DFT results

Mg3ZnSe4 [Pmn21], temperature: 300 | r2SCAN | lattice contribution to the c-axis thermal conductivity at room temperature from Boltzmann transport theory at the r2SCAN level 12.66 W m-1 K-1
Tm₃AsS₂ [Immm] | isotropic Eliashberg theory in r2SCAN | superconducting critical temperature Tc (isotropic Migdal–Eliashberg, r2SCAN, with any spin–orbit coupling correction) 0.4 K
CrB-type scandium monosilicide | r2SCAN | spectral width of the hyperbolic region 0.42 eV | CIELAB chroma C*ab 4 | L* value 71 | colour coordinate a* 0.00 | b* -4 | minimum plasma energy over polarizations 2.37 eV
LiMn(PO4)(OH) [P-1], temperature: 300 | HSE06 | 4ph share of the total scattering rate of heat-carrying phonons at room temperature (HSE06 phonon BTE) 10.2 % | cutoff MFP giving half of the total lattice thermal conductivity at room temperature by the BTE with the HSE06 hybrid functional 22.0 nm
Ta3VSe6 [P6322] | r2SCAN+rVV10 | density ρ 8.93 g/cm³ | energy relative to competing phases -66 meV per atom | energy of cohesion 5.64 eV per atom | DOS at the Fermi level 0.12 per eV per atom
reidite (zirconium silicate) | r2SCAN | density ρ 5.15 g/cm³ | energy relative to competing phases 69 meV per atom | energy of cohesion 6.97 eV per atom [lab value: density = 5.16 g/cm³ (reidite, scheelite type)]
Y₄HgTe₃ [Cmmm] | r2SCAN+rVV10 | spectral width of the hyperbolic region 0.00 eV | CIELAB chroma C*ab 6 | L* value 64 | colour coordinate a* 4 | b* 5 | minimum plasma energy over polarizations 2.35 eV
Li₂US₃ [C2/m] | r2SCAN (remark: the magnetic order is undecided) | net magnetic moment μ 0.33 Bohr magnetons per atom
Mo3Cr [Fm-3m] | r2SCAN | spin polarization of the current (negative for minority spin) -13 % | minimum plasma energy ħω_p over all directions 5.43 eV | largest plasma energy ħω_p along any direction 5.43 eV | bulk resistivity times mean free path, ρ0λ 10.4 10⁻¹⁶ Ω m² | (ρλ)_min (best transport axis) 10.4 10⁻¹⁶ Ω m² | ρ0λ along the worst transport axis 10.4 10⁻¹⁶ Ω m²
CdZn3S4 [P-43m] | r2SCAN+rVV10 | volume per atom 20.7 Å³ per atom
Pt₂Zn₃Sn₂ [P6₃/mmc] | Meep, on r2SCAN+rVV10 | wire-grid polarisation extinction ratio for 248 nm light 25.1 dB | wire-grid transmittance T at λ = 248 nm 45 %
CaCd₂ZnSe₄(102) surface [I-4] | r2SCAN+rVV10 | E_surf 0.50 J/m²